r²SCAN gives VIrAs [Pnma] a theoretical density of 11.79 g cm⁻³, a formation energy with respect to competing phases of 139 meV/atom and a cohesion energy of 5.35 eV atom⁻¹.

r²SCAN+rVV10 predicts that BaBi2O4 [P4/mmm] has a net spin moment of 0.00 μB per atom.

PBE gives orthorhombic CrThH$_8$ [Amm2] a theoretical density of 6.55 g cm⁻³, a formation energy with respect to competing phases of 41 meV/atom, a cohesion energy of 3.04 eV atom⁻¹ and a N(E$_F$) of 0.18 per eV per atom.

r²SCAN+U predicts that orthorhombic MnKCs$_2$O$_4$ [Cmc2$_1$] has a mean atomic volume of 22.5 Å3/atom.

r²SCAN+rVV10 gives rhombohedral Li$_2$GeTeO$_6$ [R3] a formation energy from the elements of -1.80 eV atom⁻¹.

r²SCAN+rVV10 gives hexagonal Cu$_3$Na$_2$KTe$_3$ [P6$_3$/mmc] a net spin moment of 0.00 μB per atom.

HSE06 gives LiAl3P2S2 [Pmc21] a theoretical minimum direct energy gap of 3.16 eV.

r²SCAN linear response gives CsMgFeS3 [Cmcm] a magnon velocity v$_m$ calculated by the linear-response method of 47.8 km s⁻¹.

PBE gives CeRh3 [Pm-3m] a theoretical density of 11.14 g cm⁻³, a formation energy with respect to competing phases of -66 meV/atom, a cohesion energy of 6.00 eV atom⁻¹ and a N(E$_F$) of 0.84 per eV per atom.

r²SCAN+rVV10 gives tetragonal FeKN [P4/nmm] a formation energy from the elements of -0.11 eV atom⁻¹.

r²SCAN gives cubic TaMn$_7$O$_{12}$ [Im-3] a mean atomic volume of 10.0 Å3/atom.

rev-vdW-DF2 gives Cu2GeTe2 [R-3m] a mean atomic volume of 22.4 Å3/atom.

r²SCAN gives tetragonal Yb$_2$Sr$_3$F$_{10}$ [I4/mmm] a theoretical density of 5.76 g cm⁻³, a formation energy with respect to competing phases of 7 meV/atom and a cohesion energy of 5.36 eV atom⁻¹.

HSE06 predicts that BaScS2Cl [Pnma] has a theoretical energy gap of 2.05 eV.

r²SCAN linear response predicts that tetragonal MnCuRbS$_2$ [I-4m2] has a spin-wave bandwidth (linear response) of 64 meV, a θ$_{CW}$ (linear response) of -542 K and a magnon velocity v$_m$ calculated by the linear-response method of 26.3 km s⁻¹.

r²SCAN+rVV10 gives rhombohedral HgBi$_2$Te$_3$ [R-3m] a bulk modulus B$_0$ of 22 GPa.